| crystal | symmetry | method | average volume per atom [A^3/atom] |
|---|---|---|---|
| Y3Ga7 | Cmmm, No. 65 | DFT (PBEsol) | 19.5 |